Computed values

Crystal, Space group, System, Functional, Remark, Result
pristine Ru(0001), -, "reaction Hf(NEtMe)4 → C12H31HfN4* + H* (by C-H scission; Hf(NEtMe)4 = tetrakis(ethylmethylamido)hafnium), 1.01 nm² supercell", RPBE//r2SCAN+rVV10, r2SCAN+rVV10 missed its lab check on barriers; crowded by its periodic images, surface reaction barrier starting from the adsorbed state 0.55 eV; apparent barrier (transition state vs. separated reactants) 1.43 eV
SiN* → N* + Si* on the Si-terminated C54-TiSi2(111) surface, -, -, rev-vdW-DF2, this method missed its lab check, reaction barrier measured from the adsorbed reactant 0.59 eV
Ir, Fm-3m, Sb_Ir at the (111) CTB, RPBE on r2SCAN geometries, not checked against measurements, "ΔE_seg (site adjacent to the fault plane, nearest position, negative = segregation favored) -0.080 eV; ΔE_seg (most favorable site near the fault, negative = segregation favored) -0.094 eV"
isolated neutral Be–Te atom pair, -, lowest-lying electronic state obtained, scalar-relativistic r2SCAN, -, relative energy E_rel of the second-lowest vs. the lowest electronic configuration found at 2 Å 0.78 eV
beta-Si3N4, -, "iron substitutional on silicon (FeSi), charge +1, spin 5/2, about Cs symmetry, nucleus: Si with 4 N at 1.72 to 1.76 Å, 3.17 Å from the atom with the most spin", HSE06, a state with opposed spins is lower; not HSE06's ground state; the isotropic part lacks core polarization, isotropic hyperfine constant a(²⁹Si) 4.30 MHz; anisotropic ²⁹Si hyperfine constant b (A∥ = a + 2b) -0.45 MHz
diamond cubic Si, -, "gold-carbon pair (Au_Si–C_i), charge -2, Cs symmetry, local vibrational mode: the highest of 2", r2SCAN, -, ω_harm 999 cm⁻¹; harmonic frequency calculated in the 64-atom host supercell with one k-point 991 cm⁻¹; ω_harm (¹²C → ¹³C at the defect's C) 966 cm⁻¹; wavenumber ν̃ in the harmonic approximation (Si-30 replacing one Si-28 atom 1.81 Å away from the defect's C) 996 cm⁻¹
amorphous indium gallium zinc oxide with an atomic ratio of In:Ga:Zn = 3:2:1, -, "In atom (bonded to 5 O at 2.09 to 2.23 Å), quenched, defect-free, sample ID 1", r2SCAN with semicore states, "such values missed their lab check, which had only other elements; a learned potential made the glass", ¹¹⁵In NQCC (C_Q) 316 MHz
amorphous InGaZnO4, -, "O atom (bonded to 2 In and 2 Ga; 3.76 Å from the defect) at interstitial H (charge +1; as a hydroxyl; nearest metals Ga at 2.4 Å, Ga at 2.6 Å, In at 2.7 Å, In at 2.8 Å and In at 2.8 Å)", r2SCAN, "not checked against measurements; a learned potential made the glass; without the cell's charged background, about 0.2 eV higher per unit of positive charge; with the core hole its sign may differ", initial-state O 1s core-level shift (CLS) from the mean O binding energy in the defect-free film 0.75 eV; initial-state O 1s core-level binding energy shift relative to the same atom in the defect-free structure 0.15 eV